{"formula": "LaPt2AlSi", "sg": "P4/nmm, #129", "xc": "DFT (PBE)", "ρ [g/cc]": 10.13, "average distance from each atom to its closest neighbor [Å]": 2.654, "lattice parameter a [Å]": 4.367, "c-axis length [Å]": 10.05, "mean separation ⟨d⟩ between aluminum and its 5 closest neighbors [Å]": 2.545}